ωB97X-D3(BJ) run on gaseous Mo(CO)5(SMe2)⁻, doublet, in loosely held pieces, anion of: pentacarbonyl(dimethyl sulfide)molybdenum finished: net Hirshfeld charge on the Mo atom = 0.13 e, Hirshfeld atomic spin population of molybdenum = 0.31
ωB97X-D3(BJ) run on gaseous MoF5(NiPr2), name: (diisopropylamido)pentafluoromolybdenum finished: net Hirshfeld charge on the Mo atom = 1.02 e, minimum Hirshfeld charge on a single F atom = -0.26 e, maximum Hirshfeld partial charge among the F atoms = -0.21 e, ligand charge (Hirshfeld), diisopropylamido = 0.14 e